Compound  Symmetry  Case  Functional  Remark  Energy of formation [eV]
orthorhombic ordered Al2Ge0.5Si0.5O5  Amm2  neutral vacancy on the O sublattice (site 2 of 6), vs. pure elements, 48 atoms/cell  r²SCAN  -  7.12
BaSrAl4O8  Imm2  neutral H interstitial, 28-atom cell, from the pure elements  PBEsol+D3  doubtful: it includes the strain energy of another functional's geometry  2.42
cubic Zr6AgIn  Pm-3  neutral vacancy on the Ag sublattice, vs. pure elements, 32 atoms/cell  HSE  doubtful: it includes the strain energy of another functional's geometry  3.24
TaCuGe2  P4/nmm  neutral Ta vacancy, 32-atom cell, from the pure elements  MACE-MPA-0 (machine-learned potential)  -  1.41
PtPd2Ag3  P-3m1  neutral Ag vacancy, 36-atom cell, from the pure elements  r2SCAN-L  doubtful: it includes the strain energy of another functional's geometry  1.06
Cu6BiO8  Fm-3m  neutral O interstitial, 30-atom cell, from the pure elements  SevenNet-0 (machine-learned potential)  -  0.57
tetragonal RuCuCo2Al4  I4/mmm  neutral vacancy on the Ru sublattice, vs. pure elements, 32 atoms/cell  HSE  doubtful: it includes the strain energy of another functional's geometry  1.77
tetragonal Fe2CoAl4  I4/mmm  neutral vacancy on the Fe sublattice, vs. pure elements, 28 atoms/cell  r2SCAN+rVV10  doubtful: it includes the strain energy of another functional's geometry  0.32